Calculated properties

compound  space group  system  method  remark  result
NiSb2F8  C2/c  -  r2SCAN+U  -  hole mass (along b) 5.6 m_e; hole mass (at 16° from c) 7.6 m_e; hole mass (at 16° from the normal to the bc plane) 11 m_e
PtZn2Al  Pmmn  -  DFT-r2SCAN  -  resistivity times mean free path along worst axis 14.3 ×10⁻¹⁶ Ω m²
CsInSnCl6  P312  -  r2SCAN+rVV10  -  quadrupole coupling size (In) 7.09 MHz; highest NQR line (In) 1.18 MHz; field gradient Vzz (Sn) 2.26 ×10²¹ V/m²; field gradient's asymmetry (Sn) 0.00; field gradient Vzz (Cl) 9.62 ×10²¹ V/m²; field gradient's asymmetry (Cl) 0.80
Ta3TeBr7  Cm  -  r2SCAN+rVV10  -  electrons per atom (filled shells, Ta 5d) 3.9; band centre from the valence band top (filled shells, Ta 5d) -2.60 eV; electrons per atom (filled shells, Te 5s) 1.8; band centre from the valence band top (filled shells, Te 5s) -10.88 eV; electrons per atom (filled shells, Te 5p) 4.1; band centre from the valence band top (filled shells, Te 5p) -2.44 eV
Sc3RuIr2  P-3m1  -  DFT-r2SCAN  -  electrons per atom (filled shells, Sc 3d) 1.9; band centre from the Fermi level (filled shells, Sc 3d) -2.34 eV; electrons per atom (filled shells, Ru 4d) 7.5; band centre from the Fermi level (filled shells, Ru 4d) -1.79 eV; electrons per atom (filled shells, Ir 5d) 8.1; band centre from the Fermi level (filled shells, Ir 5d) -2.70 eV
Sr6Pd2Au  P-31m  -  DFT-r2SCAN  -  bulk modulus 25 GPa
Sc5Bi3  Pnma  -  DFT-r2SCAN  metallic, and in good metals electrons carry most of the heat  bulk over shear modulus 1.90; longitudinal sound speed 4.04 km/s; transverse sound speed 2.24 km/s; mean sound speed 2.50 km/s; Debye temperature 255 K; minimum lattice thermal conductivity 0.56 W/(m K)
RaPdTeO6  P312  -  DFT-HSE06  -  computed least direct gap 3.28 eV; computed band gap with spin-orbit coupling 3.21 eV; computed least direct gap with spin-orbit coupling 3.21 eV
NaBa3O2  Cmcm  -  r2SCAN+rVV10  -  field gradient Vzz (Na) -0.30 ×10²¹ V/m²; field gradient's asymmetry (Na) 0.05; quadrupole coupling size (Na) 0.746 MHz; highest NQR line (Na) 0.373 MHz; field gradient Vzz (O) -1.20 ×10²¹ V/m²; field gradient's asymmetry (O) 0.40
CaCuF6  C2/m  -  DFT-HSE06  -  sizes of the largest moments within atomic spheres (Cu) 0.57 μB; sizes of the largest moments within atomic spheres (F) 0.12 μB
Cs2Zn3GeAs4  C222  -  r2SCAN+rVV10  -  electrons per atom (filled shells, Cs 5p) 6.0; band centre from the Fermi level (filled shells, Cs 5p) -9.24 eV; electrons per atom (filled shells, Zn 3d) 10; band centre from the Fermi level (filled shells, Zn 3d) -7.21 eV; electrons per atom (filled shells, Ge 4s) 1.3; band centre from the Fermi level (filled shells, Ge 4s) -9.57 eV
NaTaSb2O8  Cmmm  -  DFT-r2SCAN  -  hole mass (along b) 2.0 m_e; hole mass (along a) 2.4 m_e; hole mass (along c) 2.8 m_e
Mg2Pt3Au3  Pmmm  -  DFT-r2SCAN  -  formation energy -0.5 eV per atom
Sr3In2F12  P4/mbm  -  DFT-r2SCAN  -  energy above hull 16 meV/atom; cohesive energy 4.80 eV/atom; density 5.27 g/cm³
AuScTe2  P-42_1m  -  r2SCAN+rVV10  -  mean electron effective mass 0.50 electron masses
Na2NpGeO6  P4_2/m  -  DFT-r2SCAN  -  elastic constant (C16) 5.8 GPa
Ca3ZnO4  P4/mmm  -  r2SCAN shifted to the HSE06 gap  -  refractive index at long wavelengths 1.91; electronic permittivity 3.65; refractive index at 589 nm 1.95; birefringence at long wavelengths 0.003; birefringence at 589 nm 0.000; Abbe number 32
C24H22Cu2I2N4  P-1  -  r2SCAN+rVV10  -  electron mass (at 18° from c) 1.4 m_e; electron mass (at 12° from the normal to the bc plane) 4.8 m_e; electron mass (at 24° from [11−1]) 13 m_e
Ti2RuRh  Fm-3m  -  DFT-r2SCAN  -  permittivity at 633 nm (ε1) 10; permittivity at 633 nm (ε2) 20
Ba2PdGa2  C2/m  -  DFT-r2SCAN  -  volume 29 Å³ per atom
K2FeF6  C2/m  -  r2SCAN+U  -  volume 14 Å³ per atom
La3GaBr3  Pm-3m  -  r2SCAN+rVV10  -  electrons per atom (filled shells, Ga 4p) 2.2; band centre from the Fermi level (filled shells, Ga 4p) -1.40 eV; electrons per atom (filled shells, Br 4p) 5.2; band centre from the Fermi level (filled shells, Br 4p) -6.04 eV
NiTi(PO4)2  P2_1/m  -  r2SCAN+U  -  formation energy -2.5 eV per atom
Pd2IrTe6  C2/m  -  r2SCAN+rVV10  -  unscreened plasma energy of free electrons 3.08 eV; least unscreened plasma energy over polarisations 1.75 eV; lowest plasmon 17.90 eV; plasmonic quality −ε1/ε2 at 633 nm 0.12; sunlight absorbed by an opaque piece 47 %; daylight through a 10 nm film 32 %
RbK3Au2As2  Pm  -  DFT-HSE06  -  computed least direct gap 1.55 eV; computed band gap with spin-orbit coupling 1.46 eV; computed least direct gap with spin-orbit coupling 1.46 eV
Ca3AgAu4  P4/mmm  -  DFT-r2SCAN  -  shear modulus 20.9 GPa; Young's modulus 56.5 GPa; Poisson ratio 0.35; density 9.63 g/cm³; hydrostatic bulk modulus 63.7 GPa; universal anisotropy index 0.61
RbMgInO3  Cmcm  -  r2SCAN shifted to the HSE06 gap  -  refractive index at long wavelengths 1.80; electronic permittivity 3.23; refractive index at 589 nm 1.83; birefringence at long wavelengths 0.009; birefringence at 589 nm 0.010; Abbe number 30
Bi2SiO5  Cmc21  -  DFT-r2SCAN  -  mean Bader basin volume (Bi) 18.4 Å³; mean Bader basin volume (Si) 2.9 Å³; mean Bader basin volume (O) 14.4 Å³
Ag2Al2SeS3  C2  -  DFT-r2SCAN  -  bulk modulus 66 GPa
Na5GdMo4O16  I4_1/a  gadolinium-155 Mössbauer spectra  DFT-r2SCAN  -  isomer shift against a source in SmPd3 (Gd) 0.58 mm/s; quadrupole coupling (Gd) -1.81 mm/s; field gradient Vzz (Gd) -4.10 ×10²¹ V/m²; field gradient's asymmetry (Gd) 0.00
monoclinic lanthanum tantalate  P2_1/c  -  DFT-r2SCAN  -  mean Bader charge (La) 2.22 e; mean Bader charge (Ta) 3.03 e; mean Bader charge (O) -1.31 e
YZn2Si2  I4/mmm  -  DFT-r2SCAN  -  mean Bader charge (Y) 1.63 e; mean Bader charge (Zn) 0.07 e; mean Bader charge (Si) -0.88 e